We ran r2SCAN on HSE06 geometries on B on C's site next to B on C's site in C (Fd-3m) (charge -1, spin 1/2, about D3d symmetry, nucleus: C with 4 C at 1.53 to 1.55 Å, 2.54 Å from the atom with the most spin, mean of 12 alike) (remark: in a test radical the isotropic part was over 25% off the all-electron value) and found that its carbon-13 contact hyperfine coupling is 0.04 MHz and its ¹³C anisotropic hyperfine parameter b (A∥ = a + 2b) is 0.58 MHz. When Sc on Si's site next to Ti on Si's site in 4H-SiC (P63mc) (4H polytype, charge 0, spin 1/2, on the quasi-cubic site of Si and the quasi-cubic site of Si, about C1 symmetry, nucleus: C with 3 Si at 1.86 to 1.88 Å and 1 Sc at 2.17 Å, with the most spin) is calculated with HSE, the carbon-13 contact hyperfine coupling is 60.9 MHz, the ¹³C anisotropic hyperfine parameter b (A∥ = a + 2b) is 54.2 MHz, the Voronoi atomic spin population ρ is 0.572 electrons, the N_s↑ − N_s↓ in the atom's PAW sphere is 0.019 electrons and the PAW-sphere p spin population of the atom is 0.306 electrons.